First-principles data

| crystal | symmetry | case | functional | remark | result |
|---|---|---|---|---|---|
| Ge1 Ni1 Ru1 Si1 | #6 | - | PBEsol | doubtful: it includes the strain energy of another functional's geometry | formation energy -0.48 eV/atom |
| Ga2 In2 S2 Se1 Te1 | #157 | - | LDA | - | computed band gap 0.00 eV |
| magnesium zinc selenide (MgZnSe₂) | #166 | - | PBE | - | lattice constant a 3.851 Å; lattice constant c 18.85 Å |
| GeSiN2O | Cm | - | PBE | - | volume 13.2 Å³/atom |
| strontium cobalt phosphide (SrCo₂P₂) | #139 | neutral vacancy on the Co sublattice, 25-atom cell | PBE | doubtful: the average over energy may be far from the value at the Fermi level itself, and can even change the other way | density of states within about 0.4 eV of the Fermi level 0.687 states/eV per atom |
| Hf-Ni-Cu compound Hf₂NiCu | #38 | (010) slab, 4.8 Å film | PBEsol | - | mean distance to the nearest neighbour 2.549 Å; distance between the film's outermost nuclei 3.495 Å; shortest distance between two atoms 2.489 Å |
| Cd2 S2 Se1 Zn1 | #44 | (100) slab, 6.1 Å film | PBEsol | - | electron affinity 4.04 eV |
| WMoS4 | Cm | sheet, 1 layer | LDA | - | ionization potential 6.06 eV |
| TiMoAl4 | P2/m | - | PBE | - | formation energy -0.31 eV/atom |
| Cd2SiMoO7 | Cm | neutral O vacancy (site 5 of 5), 33-atom cell | PBEsol | - | largest shift of a host atom 0.374 Å |
| BP | I-4m2 | Si substituting for B, under +1.5% of biaxial strain in the (001) plane, 1 in 16 | MACE-MPA-0 (machine-learned potential) | - | substitution energy 1.25 eV |
| Ge3Si5 | R3m | Bi substituting for Ge (site 2 of 3), 1 in 12 | PBEsol | - | substitution energy 1.46 eV |